First-principles data

Task: estimate the r2SCAN meta-GGA result for InAsTe3 (space group P2_1/m).
Answer: E_form -0.19 eV atom⁻¹

Task: estimate the r²SCAN+rVV10 result for In2ZrSe3 (space group P2_1/m).
Answer: mean atomic volume 27.2 Å3/atom

Q: What does r²SCAN+U, scaled to measurement give for Zn3Se2S (space group Cc)?
A: The Mn²⁺ emission energy (r2SCAN+U) is 2.23 eV.

Task: estimate the r2SCAN meta-GGA result for KCu2TaSe4(010) (space group Ama2).
Answer: surface energy 0.13 J m-2

Task: estimate the RPBE result for CoSn(10-13) (space group P6/mmm) (nonmagnetic calculation).
Answer: work function 4.33 eV

Q: What does r2SCAN meta-GGA give for Cu2ZnGeSe2S2 (space group Pmn21)?
A: The mean atomic volume is 20.1 Å3/atom.

Task: estimate the r²SCAN+rVV10 result for LiLa(CO3)2 (space group C2/c).
Answer: mass density 3.95 g/cm³, decomposition energy (negative if stable) -37 meV/atom and atomisation energy per atom 6.22 eV atom⁻¹

Q: What does r2SCAN meta-GGA give for Mg5Au4Ge (space group C2/m)?
A: The E_form is -0.49 eV atom⁻¹.

Task: estimate the r²SCAN+rVV10 result for CuGa3As2Te2 (space group P-4m2).
Answer: particle elongation (Gibbs–Wulff construction) 1, ECS flatness 1.36, largest {hkl} Wulff area fraction 56 %, Wulff-averaged surface energy 0.67 J m-2, E_f of a 5 nm nanoparticle -0.231 eV atom⁻¹ and sphericity of the equilibrium crystal shape 0.928

Q: What does r2SCAN meta-GGA give for KIn7Nb8F48 (space group R-3)?
A: The E_form is -3.06 eV atom⁻¹.

Q: What does r²SCAN+rVV10 give for CuNiCoS4 (space group Imma) (remark: with most of the surface rearranged)?
A: The particle elongation (Gibbs–Wulff construction) is 1.03, the ECS flatness is 1.028, the largest {hkl} Wulff area fraction is 27 %, the Wulff-averaged surface energy is 1.09 J m-2, the E_f of a 5 nm nanoparticle is -0.382 eV atom⁻¹ and the sphericity of the equilibrium crystal shape is 0.96.

Q: What does r2SCAN meta-GGA give for Dy2InTe (space group Cmcm)?
A: The E_form is -1.11 eV atom⁻¹.

Q: What does DFT (PBEsol) give for Ta3Ge2 (space group P4/mbm)?
A: The mass density is 14.06 g/cm³, the decomposition energy (negative if stable) is 74 meV/atom and the DOS at the Fermi level is 0.62 per eV per atom.

Task: estimate the the study of a defect (r²SCAN, against HSE06's band edges) result for Ag on Cd's site in beta-CdP2 (space group P43212).
Answer: defect formation energy at mid-gap under the most favorable growth conditions 0.37 eV

Task: estimate the the study of a defect in HSE06 (with r²SCAN+rVV10's lattice and size correction) result for an O interstitial defect (O_{i}) in BiSbTe3 (space group R3m).
Answer: HSE06 acceptor ionisation energy of the defect, measured from the top of the valence band 0.20 eV and HSE06 depth of the defect's deepest level from the nearer band edge 0.20 eV

Q: What does r2SCAN meta-GGA give for La5Ni6In11 (space group Cmmm)?
A: The net magnetic moment μ is 0.00 μB/atom.